Simulation summary

hexagonal MoCo2 (No. 194) by EAM (force field) (remark: without LO-TO splitting) -> maximum zone-center phonon frequency (no LO-TO splitting) 403 cm⁻¹
tetragonal ZrPd9Sb2 (No. 123), neutral Pd monovacancy (V_Pd) (site 3 of 4), simulation box of 24 atoms by DFT (r2SCAN) -> average outward displacement of the defect's nearest neighbors -0.028 Å, maximum atomic displacement in the host lattice 0.066 Å
trigonal Ta4Nb5 (No. 164), (10-10) surface, 8.0 Å thick by DFT (r2SCAN) -> surface formation energy 2.62 J m⁻²
rhombohedral RaB2SnO6 (No. 148), neutral Ra monovacancy (V_Ra), simulation box of 40 atoms by optB88-vdW -> calculated largest spacing between adjacent energy levels near the Fermi level 3.675 eV
orthorhombic Zr2VCN2 (No. 44) by MACE-MPA-0 (machine-learned potential) (remark: without LO-TO splitting) -> maximum zone-center phonon frequency (no LO-TO splitting) 550 cm⁻¹
In8P3As5 (R3m), neutral In vacancy (site 5 of 8), 48-atom cell by DFT (r2SCAN) (remark: doubtful: the moment doesn't fit the electron count, so bands are partly filled on this k-mesh) -> calculated gap between the highest occupied and lowest unoccupied levels 0.000 eV
tetragonal ordered MgSe0.25S0.25Te0.5 (No. 82) by DFT (r2SCAN) -> V/N 28.6 Å³ per atom
Y8SiAs4S3 (R-3m), Bi substituting for As (site 1 of 2), 1 in 8 by r2SCAN+D3(BJ) -> DOS near E_F (about ±0.4 eV) 0.229 states/eV per atom
tetragonal Co8Sn (No. 139) by DFT (LDA) (remark: doubtful: it includes the strain energy of another functional's geometry) -> formation enthalpy 0.11 eV/atom
monoclinic HfMoSn3Se10 (No. 8) by r2SCAN+rVV10 -> mean interlayer d-spacing 6.182 Å
monoclinic Sc15SnO24 (No. 5) by optB88-vdW -> calculated largest spacing between adjacent energy levels near the Fermi level 2.912 eV, calculated gap between the highest occupied and lowest unoccupied levels 0.168 eV
rhombohedral Zr2B (No. 160), neutral Zr monovacancy (V_Zr) (site 2 of 4), simulation box of 24 atoms by r2SCAN+SOC -> DOS near E_F (about ±0.4 eV) 0.777 states/eV per atom
tetragonal NbW3 (No. 131), Mn at the Nb position (Mn_Nb), on 1 of 8 sublattice sites by DFT (r2SCAN) -> ΔE_sub 0.79 eV
tetragonal Sc2CoNiGa10 (No. 123), neutral Sc monovacancy (V_Sc), 28-atom supercell, elemental reference states by hybrid DFT (HSE06) (remark: doubtful: it includes the strain energy of another functional's geometry) -> defect formation enthalpy ΔH_f 2.46 eV
rhombohedral CaZn3RuO6 (No. 167) by hybrid DFT (HSE06) -> net spin moment 0.18 Bohr magnetons per atom
LuCo2Ge2 (I4/mmm) by DFT (LDA) (remark: doubtful: it includes the strain energy of another functional's geometry) -> formation enthalpy -0.66 eV/atom